- monoclinic CuLi$_{5}$O$_{4}$ in C2/m: PBEsol+DMFT largest persistent d-electron local moment in the paramagnet 0.000 μB, max. d-shell μ$_{inst}$ 0.816 μB
- quaternary Heusler SnCoRhMn(110) surface, t$_{film}$ = 4.3 Å: PBEsol average distance from each atom to its closest neighbor 2.502 Å, height difference between the highest and lowest nuclei in the film 2.639 Å, shortest interatomic distance d$_{min}$ 2.433 Å